First-principles data

NiAs-type MoN (P63/mmc), +0.75% biaxial strain in the (0001) plane / WC / computed energy gap: 0.00 eV [experiment: unstrained MoN (phase not stated): band gap = 0 eV (a metal, no gap)]
AlGaN2 (P4/mmm), +0.5% uniaxial strain along [110] / DFT (PBEsol) / mean strain normal to the load axis: -0.151 %